Computed values

UHg2Tl3Se6 (space group C2/m) / r2SCAN+rVV10 / magnetic moment: 0.0 Bohr magnetons per atom
Ni2ZnIn2 (space group P-3m1) / DFT (r2SCAN) / unsigned quadrupole coupling constant (QCC) of Zn: 21.8 MHz / max. NQR freq. (Zn): 6.55 MHz / electric field gradient (EFG) V_zz at indium nuclei: -10.8 ×10²¹ V/m² / electric field gradient asymmetry η at the indium nucleus: 0.00 / unsigned quadrupole coupling constant (QCC) of In: 202 MHz / max. NQR freq. (In): 33.7 MHz